DFT-r2SCAN run on tetragonal Li2CaTa2O7 (I4/mmm) finished: calculated bandgap energy = 2.7 eV
DFT-r2SCAN run on trigonal SrMg2RuH8 (P-3m1) finished: calculated bandgap energy = 3.2 eV